DFT results

When a shorted capacitor of tetragonal (P4mm) PbTiO3 (001) between SrO-ended SrRuO3(001) electrodes (17 cation planes thick, ending in TiO2, cubic perovskite SrRuO3 strained to fit the film, abrupt single-domain model, planes counted from the interface that the polarization points away from) is calculated with r²SCAN+rVV10 (remark: not checked against measurements), the mean Bader charge per cation in cation plane 7 is 2.32 e, the mean Bader charge per cation in cation plane 8 is 1.44 e, the mean Bader charge per cation in cation plane 9 is 2.32 e, the mean Bader charge per cation in cation plane 10 is 1.44 e, the mean Bader charge per cation in cation plane 11 is 2.32 e and the mean Bader charge per cation in cation plane 12 is 1.44 e. We ran r²SCAN+rVV10 on a shorted capacitor of wurtzite AlN (0001) between Pt(111) electrodes (16 cation planes thick, fcc Pt strained to fit the film, abrupt single-domain model, planes counted from the interface that the polarization points away from) (remark: not checked against measurements; an electrode reconstructed) and found that its mean Bader charge per cation in cation plane 7 is 2.40 e, its mean Bader charge per cation in cation plane 8 is 2.40 e, its mean Bader charge per cation in cation plane 9 is 2.40 e, its mean Bader charge per cation in cation plane 10 is 2.40 e, its mean Bader charge per cation in cation plane 11 is 2.40 e and its mean Bader charge per cation in cation plane 12 is 2.40 e. We ran r²SCAN+rVV10 on a shorted capacitor of tetragonal (P4mm) BaTiO3 (001) between TiC(001) electrodes (17 cation planes thick, ending in BaO, rock-salt TiC strained to fit the film, abrupt single-domain model, planes counted from the interface that the polarization points away from) (remark: not checked against measurements; the electrode is strained by up to 8.2%) and found that its mean Bader charge per cation in cation plane 7 is 1.56 e, its mean Bader charge per cation in cation plane 8 is 2.28 e, its mean Bader charge per cation in cation plane 9 is 1.56 e, its mean Bader charge per cation in cation plane 10 is 2.28 e, its mean Bader charge per cation in cation plane 11 is 1.56 e and its mean Bader charge per cation in cation plane 12 is 2.29 e. When a tetragonal P4mm KNbO3(001) slab between two TiC(001) contacts held at the same potential (17 cation planes thick, ending in NbO2, rock-salt TiC strained to fit the film, abrupt single-domain model, planes counted from the interface that the polarization points away from) is calculated with r²SCAN+rVV10 (remark: not checked against measurements; the electrode is strained by up to 8.1%), the mean Bader charge per cation in cation plane 7 is 2.85 e, the mean Bader charge per cation in cation plane 8 is 0.83 e, the mean Bader charge per cation in cation plane 9 is 2.85 e, the mean Bader charge per cation in cation plane 10 is 0.83 e, the mean Bader charge per cation in cation plane 11 is 2.85 e and the mean Bader charge per cation in cation plane 12 is 0.83 e. When a shorted metal-ferroelectric-metal structure of Pca2_1 Hf0.5Zr0.5O2(001) with Al(110) as top and bottom electrodes (cation-ordered monodomain film of 8 cation layers, fcc Al electrodes strained to the film lattice, sharp interfaces, P relative to cubic fluorite, layer index increasing along P) is calculated with r²SCAN+rVV10 (remark: not checked against measurements; the electrode is strained by up to 6.9%; an electrode reconstructed), the mean Bader charge per cation in cation plane 7 is 2.66 e and the mean Bader charge per cation in cation plane 8 is 2.19 e. We ran r²SCAN+rVV10 on a shorted metal-ferroelectric-metal structure of Pca2_1 Hf0.5Zr0.5O2(001) with Cu(111) as top and bottom electrodes (cation-ordered monodomain film of 8 cation layers, fcc Cu electrodes strained to the film lattice, sharp interfaces, P relative to cubic fluorite, layer index increasing along P) (remark: not checked against measurements) and found that its mean Bader charge per cation in cation plane 7 is 2.67 e and its mean Bader charge per cation in cation plane 8 is 2.48 e. We ran r²SCAN+rVV10 on the Al(111)/wz-AlN(0001)/Al(111) heterostructure under short-circuit conditions (8 cation planes thick, fcc Al strained to fit the film, abrupt single-domain model, polarized from bottom to top, with one N moved from the film's outermost layer into the electrode at the top interface, one per 58 Å², neutral cell, planes counted from the interface that the polarization points away from) (remark: not checked against measurements; an electrode reconstructed) and found that its mean Bader charge per cation in cation plane 7 is 2.31 e and its mean Bader charge per cation in cation plane 8 is 1.83 e. When a shorted metal-ferroelectric-metal structure of Pca2_1 Hf0.5Zr0.5O2(001) with W(110) as top and bottom electrodes (8 cation planes thick, ordered alloy, at -2% biaxial strain, bcc W strained to fit the film, abrupt single-domain model, polarization counted from cubic fluorite, planes counted from the interface that the polarization points away from) is calculated with r²SCAN+rVV10 (remark: not checked against measurements), the mean Bader charge per cation in cation plane 7 is 2.66 e and the mean Bader charge per cation in cation plane 8 is 2.27 e.